Calculated properties

monoclinic HfO2 (P21/c), F on O's site next to Ti on Hf's site, in its lowest form at each charge by r²SCAN (remark: the supercell may bias an open shell's anisotropy; not checked against measurements) → formation energy sensitivity to equibiaxial tensile strain in the (001) plane for the defect with charge 0, ∂E$_{form}$/∂ε 38 meV/%, dE_f/dε (uniaxial stress ∥ [100], tensile ε > 0, q = 0) -2 meV/%
In-Zn-O in the amorphous phase (In:Zn at. ratio 5:1), O atom (bonded to 3 In and 1 Zn; 2.88 Å from the defect) at an O vacancy (charge 0; the missing O was bonded to 4 In; nearest metals In at 1.8 Å, In at 2.0 Å, In at 2.8 Å, In at 2.8 Å and In at 3.7 Å) by r²SCAN (remark: not checked against measurements; a learned potential made the glass; the structure isn't a minimum in HSE06; it may ionize in a larger cell; includes a lasting rearrangement of the glass; with the core hole its sign may differ) → initial-state O 1s binding energy relative to the average for oxygen in the defect-free film 0.03 eV, initial-state O 1s core-level binding energy shift relative to the same atom in the defect-free structure 0.17 eV
hexagonal GaN, vacancy–In complex (VN–InGa), net spin 0 μB at charge +3 and 1 μB at charge +2 by DD-r2SCAN (remark: from an extrapolated curve; such barriers missed their lab check, and real ones can be far lower) → height of the crossing point above the initial-state minimum in the configuration coordinate diagram, electron capture at q = +3 1.65 eV
B1 MgO, interstitial F atom ($\mathrm{F_{i}}$) by HSE06 (remark: the guest may have taken a host atom's site; this charge state isn't settled) → nearest-neighbour F–Mg distance, charge state +2 2.10 angstrom
amorphous In-Ga-Zn oxide (In:Ga:Zn = 1:1:4), Zn atom (bonded to 4 O at 1.96 to 2.07 Å), defect-free, quenched sample 1 by LAK on r2SCAN geometries (remark: such values missed their lab check; a learned potential made the glass) → C_Q(⁶⁷Zn) 30.8 MHz
reaction 16/3 CuAl2(s) + [CuCl]4(g) → 28/3 CuAl(s) + 2/3 [AlCl3]2(g) by rev-vdW-DF2 (remark: this method missed its lab check, putting depositions too far uphill) → reaction energy from total electronic energies -6.86 eV, Gibbs free energy of reaction at 200 °C and 1 bar partial pressure of each gas -6.21 eV, Gibbs free energy of reaction at 300 °C and 1 bar partial pressure of each gas -6.08 eV, Gibbs free energy of reaction at 400 °C and 1 bar partial pressure of each gas -5.94 eV
self-trapped holes (a peroxide at charge +2) in amorphous In-Ga oxide (In:Ga = 1:5), charge +2, as a peroxide ion, with O bonded to Ga at 2.01 Å, Ga at 2.01 Å, and O bonded to Ga at 1.95 Å, Ga at 1.98 Å by r²SCAN (remark: a learned potential made the glass; the holes would rather be in the valence band) → oxygen–oxygen bond length 1.489 angstrom, largest harmonic vibrational wavenumber with only the defect atoms free to move 838 cm^-1, mean Bader charge on those oxygen atoms -0.70 e
isolated system of one neutral sodium atom and one neutral thallium atom, lowest electronic state found, positive if the Tl end is positive by scalar-relativistic r2SCAN → μ at 0.25 Å separation -3.64 D, μ at 0.3 Å separation -4.60 D, μ at 0.35 Å separation -2.22 D, μ at 0.4 Å separation 1.11 D, μ at 0.45 Å separation -0.93 D, μ at 0.5 Å separation 0.32 D
O$_{4}$SnZn$_{2}$ (P4$_{1}$22), substitutional Pb impurity at the Zn site (PbZn), on the 4c site with 4 O neighbours at a mean 1.99 Å by HSE06 (remark: spin-orbit coupling matters here, and is left out; the host's gap may be too narrow) → double donor level (+1/+2) above E$_{v}$ 1.59 eV, double donor level (+1/+2) below E$_{c}$ 1.74 eV, donor level (0/+1) above E$_{v}$ 1.91 eV, donor level (0/+1) below E$_{c}$ 1.42 eV
amorphous Si$_{3}$N$_{4}$, surface groups: 4.3 NH$_{2}$/nm² + 4.3 NH/nm², reaction N-H* + Hf(NMe2)4 → N-Hf(NMe2)3* + HNMe2 (Hf(NMe2)4 = tetrakis(dimethylamido)hafnium) at a full inhibitor layer of trichloro(propyl)silane (bound by Si(nPr)Cl3 + H* → SiC3H7Cl2* + HCl; 2.6 per nm²), 1.16 nm² cell by rev-vdW-DF2//r2SCAN+rVV10 (remark: not checked against measurements; its edge-sharing tetrahedra may be unusually reactive; one patch of a glass that a learned potential made; the slab has a lower form) → adsorbed-product state energy with respect to the isolated reactants 1.34 eV
bare wurtzite ZnO(10-10), etch step CF4(g) → CF3 (on 1 O) + F (on 2 Zn) (CF4 breaking its C-F bond), 1.34 nm² cell by rev-vdW-DF2//r2SCAN+rVV10 (remark: not checked against measurements) → activation energy from the adsorbed state 2.01 eV, transition-state energy relative to the separated reactants 1.80 eV, ΔE‡_rev 3.22 eV, effective barrier (largest energy rise from an earlier to a later state along the pathway) 2.01 eV
gas-phase dissociative ionization e⁻ + SiF(OMe)3 → SiF(OMe)2 + OCH3⁺ (rearranged) + 2 e⁻ by r2SCAN-D4//ωB97X-D3(BJ) (remark: not checked against measurements) → thermochemical threshold at 0 K 12.42 eV
gaseous MoCp2, name: bis(cyclopentadienyl)molybdenum by ωB97M-V//ωB97X-D3(BJ) (remark: not checked against measurements) → EA_v 0.28 eV, adiabatic electron affinity 0.45 eV, vertical photodetachment energy of the anion 0.54 eV
pristine (-111) facet of m-ZrO$_{2}$, surface Zr atom (bonded to 6 O, and to 2 F of the adsorbate; 0.4 Å below the adsorbate-free surface's top heavy atom) beside reacted XeF2 (split into Xe (on Zr) and 2 × F (on Zr)), coverage 0.75 per nm² by PBEsol ΔSCF on r2SCAN+rVV10 geometries (remark: its lab check passed, but had no case like this; its calibration, in a metal, may not carry over; other products may be lower; less sure for a transition metal in a compound) → Zr 3d5/2 core-electron binding energy (CEBE) from the adsorbate-free substrate's vacuum level on a scale anchored to one measured line 186.51 eV
S at the Σ = 9 (114)[1-10] symmetric tilt grain boundary in fcc Cu, substituting for Cu, 0.92 solute atoms per nm² by LAK + Landauer transport (remark: the same calculation in r2SCAN missed its lab check on pure metals' clean boundaries; a lower structure may exist; may not be converged) → segregation-induced change in GB specific resistance 0.117 fΩ m², areal resistance 0.239 fΩ m², R̄ 21.3 %, Landauer conductance per unit cross-sectional area 0.8890 ×10¹⁵ S/m²
NTa (P-62m), Cl hopping between interstitial positions, at rest Cl takes a site of N and pushes that atom out, in the fastest direction, nearly isotropic, under 1 bar of Cl2, as if the solution stayed dilute and no compound formed by r2SCAN+rVV10 + harmonic transition-state theory on rescaled r2SCAN geometries and vibrations (remark: not checked against measurements; the small cell strains the interstitial, raising its energy; the small cell strains the saddle, raising its energy; one saddle of the network is mostly a move of host atoms, with an assumed prefactor; a lower path may have been missed) → log10 P (permeability in atoms/m/s, T = 100 °C) -127.8, log10 P (permeability in atoms/m/s, T = 400 °C) -62.9, log10 P (permeability in atoms/m/s, T = 800 °C) -32.7
gas-phase dissociative electron attachment e⁻ + SiI(OMe) → Si(OMe) + I⁻ by B2GP-PLYP-D3(BJ)//ωB97X-D3(BJ) (remark: not checked against measurements) → thermochemical threshold at 0 K 0.23 eV
BCl$_{3}$ adsorption complex on clean Co(0001), coverage 1.19 per nm², intact by r2SCAN+rVV10 (remark: at best metastable, as a reacted form is lower in r2SCAN+rVV10) → slab deformation energy 0.12 eV, E$_{def}$(adsorbate) 2.08 eV, E$_{int}$ between the deformed adsorbate and surface -3.65 eV, non-local dispersion part of the adsorption energy -0.52 eV, change in zero-point energy upon adsorption -0.02 eV, highest-frequency harmonic mode of the adsorbate 566 cm^-1
missing N atom near the interface of an Al$_{2}$O$_{3}$ film on Al$_{0.25}$Ga$_{0.75}$N(0001), 1.5 Å into the Al0.25Ga0.75N from interface 1, the Ga face, (0001), of Al0.25Ga0.75N against Al2O3, at a site bonded to 1 Al + 3 Ga by HISS (remark: one site in one model; one charge is only metastable; the same calculation in HSE06 missed its lab check) → thermodynamic charge-state transition energy (-1/-2) from the valence band top of Al$_{0.25}$Ga$_{0.75}$N 4.89 eV, thermodynamic charge-state transition energy (-2/-3) from the valence band top of Al$_{0.25}$Ga$_{0.75}$N 4.89 eV
reaction Ti(N(CH3)2)2Cp(NH)* → Ti(N(CH3)2)Cp(NH)* + N(CH3)2* on N/Ti-terminated TiN(100) by RPBE//rev-vdW-DF2 → activation energy (E$_{a}$) relative to the adsorbed reactant state 0.25 eV
amorphous silicon nitride with 20 at.% incorporated H (SiN:H, simulated as Si$_{44}$N$_{62}$H$_{26}$), one HF molecule by PBE0-D3(BJ) on r2SCAN+rVV10 geometries (remark: not checked against measurements; the glass is a bond-switching model; for the intact gas, which may also react with the glass; may be too low, as a cell with no path isn't counted; in some cells one of the path's saddles is unconfirmed, so the barrier may be too low) → median permeation activation energy E$_{P}$ (3 cells, maximum along the most favorable pathway through the glass, measured from the free gas) 0.28 eV, activation energy for diffusion, from the most stable site to the top of the easiest path through the glass (median of 3 cells) 0.96 eV
clean Ge(001)-(2×1) under −3.0% biaxial strain, reaction BH3(g) → BH2* + H* (dissociative adsorption) at the two atoms of one dimer (bare Ge and bare Ge), 2.41 nm² cell by HSE06-D3(BJ)//r2SCAN+rVV10 (remark: not checked against measurements; other bonds change too) → reaction energy ΔE, separated reactants → product -1.44 eV
cluster of 3 Co atoms on the bare InP(110) surface, lowest form found, including any reaction with the surface by r2SCAN+rVV10 (remark: an atom lies within the surface; it reacts with the surface, and a lower structure may well be missing) → shortest intracluster Co–Co distance 2.49 angstrom, distance to the nearest surface P atom 2.14 angstrom, total Bader charge of the cluster 0.50 e, Hirshfeld-partitioned net spin moment on the supported cluster 3.0 μ_B, cluster/support interaction energy with the isolated cluster kept at its adsorbed geometry (positive for attraction) 8.03 eV
low quartz (O$_{2}$Si), P–B complex (PSi–BSi), charge -1, spin 1/2, about C1 symmetry, nucleus: O with 1 B at 1.46 Å and 1 Si at 1.59 Å, 3.82 Å from the atom with the most spin by HSE06 (remark: this charge is never the stable one) → l = 1 component of the spin population in the atom's PAW sphere 0.010 electrons
cubic O$_{3}$Y$_{2}$, substitutional Si impurity at the Y site (SiY), in its lowest form at each charge by r²SCAN (remark: not checked against measurements) → trace of the relaxation volume tensor for q = +2, E$_{F}$ at the VBM -10.2 Å3, trace of the relaxation volume tensor for q = +2, E$_{F}$ at the CBM -1.5 Å3
bilayer of a-SiO$_{2}$ on top of a-InGaZnO$_{4}$, O atom (bonded to 1 Si at 1.67 Å and 2 In at 2.09 to 2.24 Å; 2.7 Å from the defect's centre; 0.3 Å into the amorphous SiO2 from the interface) at an O vacancy with added 2 F (charge 0; 1.3 Å into the amorphous InGaZnO4 from the interface) in a stack by r2SCAN ΔSCF on HSE06 geometries (remark: atoms' shifts narrowly missed their lab check; one small model of the interface; includes this model's interface dipole) → O 1s binding energy shift relative to the average inside the defect-free amorphous InGaZnO$_{4}$ 1.57 eV
TaO(OH) + O channel of gas-phase TaO$_{2}$(OH) dissociation by r2SCAN-D4//ωB97X-D3(BJ) (remark: not checked against measurements) → dissociation energy at 0 K 6.83 eV
MoSi$_{2}$ (I4/mmm), freestanding 0.59-nm-thick (101)-oriented thin film, 6 atomic layers, both faces Si-terminated and cut 0.99 Å above the next Mo layer, with 7.4 H atoms/nm² adsorbed in an ordered layer on the top face by r²SCAN → H height above the topmost atom of the film 0.86 angstrom, shortest H–Si adsorbate–substrate distance 1.64 angstrom, shortest H–Mo adsorbate–substrate distance 1.95 angstrom
layered hexagonal GaN alloyed with Lu (50% of the cation sublattice), flat layers imposed, stress-free, one quasi-random Ga24Lu24N48 cell by r2SCAN+rVV10 → cell volume per cation 26.50 Å3, c/a ratio 1.299
vacuum-separated Hf$_{0.5}$Zr$_{0.5}$O$_{2}$ (011) slab containing 8 cation layers and constructed from the monoclinic structure (space group P21/c), Hf and Zr in alternate planes, in-plane lattice relaxed, with areas as cut, bare by HSE06 on r2SCAN+rVV10 geometries (remark: not checked against measurements; the k-mesh can miss a band edge) → average ionization potential of the two surfaces 7.07 eV, E$_{ea}$ averaged over the two sides 1.73 eV, calculated electronic band gap (counting any surface states) 5.34 eV
amorphous InGaZnO_x (In/Ga/Zn molar ratio 4/1/1), O atom (bonded to 2 In and 2 Ga; 2.92 Å from the defect) at an O vacancy holding one H (charge -1; as H on metal; the missing O was bonded to 2 In and 2 Ga; nearest metals Ga at 1.8 Å, Ga at 2.2 Å, In at 2.3 Å, In at 2.3 Å and Ga at 3.4 Å) by HSE06 on r2SCAN geometries (remark: such values missed their lab check; a learned potential made the glass; the structure isn't a minimum in HSE06; it may ionize in a larger cell; metals trap two of the electrons, and in HSE06 such forms are almost never as stable as charge +1) → nuclear quadrupole coupling constant C_Q of ¹⁷O 4.31 MHz
reaction of adsorbed Al(CH₃)₃ with adsorbed RhCl₃ to form adsorbed Al(CH₃)₃Cl and RhCl₂ on Rh(111) by harmonic transition-state theory on optB88-vdW//rev-vdW-DF2 (remark: the same calculation in rev-vdW-DF2 missed its lab check on barriers; close to its periodic image, so may depend on the cell's size; only an estimate, as no saddle converged; further bonds break past the saddle) → 200 °C forward rate constant per site at unit coverages, log10(k/s⁻¹) 3.6, 300 °C forward rate constant per site at unit coverages, log10(k/s⁻¹) 5.4, 400 °C forward rate constant per site at unit coverages, log10(k/s⁻¹) 6.3